Task: estimate the r²SCAN result for an Au atom occupying a Pd lattice site in BMgPdRh2 [P2/m] (1 out of 6).
Answer: D(E) averaged from about 0.4 eV below to about 0.4 eV above EF 0.702 states/eV per atom

Task: estimate the r²SCAN result for CoGa2Mg [P21/c].
Answer: D(E) averaged from about 0.4 eV below to about 0.4 eV above EF 0.346 states/eV per atom